| Compound | Space group | System | Theory | Remark | Result |
|---|---|---|---|---|---|
| solid Fe(C8H7F3NOS)2(OtBu) (C8H7F3NOS has SMILES Cc1nc(C=C([O-])C(F)(F)F)sc1C) | - | molecular crystal, space group P-1, 2 formula units per primitive cell | r2SCAN+rVV10//rev-vdW-DF2 | the same calculation in rev-vdW-DF2 missed its lab check on differences between like compounds | sublimation enthalpy at 298 K 191.1 kJ/mol |
| zinc-blende GeSi | F4̄3m, No. 216 | Ce dopant on a Ge site | r2SCAN with HSE06 band edges | a charge may not be stable; not converged with the cell's size; not checked against measurements | relaxation energy (electron capture at charge 0) 0.17 eV; lower bound on the Huang Rhys factor (electron capture at charge 0) 8.2; classical barrier to nonradiative capture (electron capture at charge 0) 0.34 eV; emission width at 300 K (electron capture at charge 0) 0.23 eV |
| As$_2$Se$_3$ (amorphous) | - | one HF molecule, deepest energy well in a single cell, centered 2.92 Å from the closest atom of the undisturbed matrix, with a closest contact of 2.23 Å between H and Se | r2SCAN+rVV10 | not checked against measurements; a learned potential made the glass | solution energy (from the free gas, negative if bound) -0.53 eV; zero-point correction to the solution energy 0.04 eV |
| bare amorphous InGaZnO4 | - | reaction WF6 → WF5* + F* (dissociative adsorption), 1.16 nm² cell | r2SCAN+rVV10 | not checked against measurements; a surface atom is also pulled from its site; one patch of a glass that a learned potential made | reaction energy (from the separated reactants to the product, at the best site found) -2.74 eV |
| beta-silicon nitride | - | Si-site Ti next to Si-site Mg (TiSi–MgSi), charge-state-specific ground-state geometry | r2SCAN | not checked against measurements | relaxation volume (charge 0) 13.7 Å³; slope of the formation energy with tensile biaxial strain in the (001) plane (charge 0) -505 meV/%; slope of the formation energy with tensile strain under uniaxial stress along [100] (charge 0, minimum over orientations) -246 meV/%; slope of the formation energy with tensile strain under uniaxial stress along [100] (charge 0, maximum over orientations) -91 meV/% |
| clean Ta(110) | - | ordered monolayer of the phosphonic acid C12H11O3P (R-PO(OH)2 → RPO3H* + ½ H2, R = biphenyl-4-yl) | rev-vdW-DF2 | not checked against measurements; a small difference, which magnifies errors; at one density or more, a proton has passed between the heads, so the equation gives their average form | reaction energy per added molecule (on going from 4.35 to 5.21 per nm², negative if favourable) -0.8 eV |
| hexagonal niobium disilicide (NbSi$_2$) | P6$_2$22 | Cr interstitial (Cr$_{i}$) | r2SCAN | - | Bader charge of Cr -0.50 e; magnetic moment of Cr 0 μB; relaxation volume 16.4 Å³; shortest Cr-Si distance 2.15 Å; shortest Cr-Nb distance 2.53 Å |
| amorphous In-Zn oxide (In:Zn = 1:3) | - | O atom (bonded to 2 In and 3 Zn; 3.40 Å from the defect) at an O vacancy (charge 0; the missing O was bonded to 1 In and 3 Zn; nearest metals Zn at 1.6 Å, Zn at 1.8 Å, Zn at 1.8 Å, In at 2.6 Å and Zn at 3.1 Å) | r2SCAN | not checked against measurements; a learned potential made the glass; with the core hole its sign may differ | initial-state O 1s binding-energy shift (relative to its element's mean in the defect-free film) -0.04 eV; initial-state O 1s binding-energy shift (relative to the same atom without the defect) 0.04 eV |
| normal near-interfacial Ge-Ge bond in a nitrided-GeO$_2$-on-Ge structure ((001) orientation) | - | 1.1 Å into the Ge from interface 2, at a site bonded to 3 Ge + 1 N | HISS | one site in one model; a metastable level in HSE06; its rebonding leaves an atom further out short of a bond; the same calculation in HSE06 missed its lab check | transition level above valence band of Ge (+2/+1) 0.20 eV |
| O migration along the fcc Au Σ11 (113)[1$\bar{1}$0] symmetric tilt GB | - | - | PBEsol | the same calculation in r2SCAN missed its lab check | migration barrier of the interstitial O (along [1-10]) 0.56 eV; migration barrier of the interstitial O (along [33-2]) 0.71 eV |
| monoclinic hafnium oxide | - | Hf-site Nb next to O-site C (NbHf–CO), charge 0, spin 1/2, on the O site with 4 Hf at a mean 2.20 Å, about C1 symmetry, nucleus: Hf with 6 O at 2.03 to 2.25 Å and 1 C at 2.37 Å, 2.37 Å from the atom with the most spin | r2SCAN on HSE06 geometries | this charge is never the stable one | net spin on the atom (in its Voronoi cell) 0.065 electrons |
| sphalerite-structure GaN:(Ca,Nb) with 25 at.% Ca and 12.5 at.% Nb relative to all cations | - | stress-free, Ga$_{30}$Ca$_{12}$Nb$_6$N$_{48}$ SQS supercell, one configuration | HSE06 on r2SCAN+rVV10 geometries | this method missed its lab check | theoretical band gap (counting any defect levels) 2.12 eV |